First-principles data

Task: estimate the DFT (PBEsol) result for CdNa₂O₄Ti (No. 82).
Answer: bulk modulus B_0 65 GPa

Task: estimate the MACE-MPA-0 (machine-learned potential) result for Ti6NiAg3Al2 (I4mm).
Answer: bulk modulus B_0 126 GPa

Task: estimate the DFT (PBEsol) result for TaNb6 (I4/mmm).
Answer: bulk modulus B_0 186 GPa